Within DFT-PBE, Mg4TiN4 (P-43m) is found to have a computed largest gap near E_F of 2.291 eV and a computed energy gap between occupied and unoccupied states of 2.291 eV. Within DFT-PBEsol, a neutral Al vacancy in Sc2GaAlO6 (R3) (40-atom cell) is found to have a computed largest gap near E_F of 4.474 eV and a computed energy gap between occupied and unoccupied states of 0.048 eV.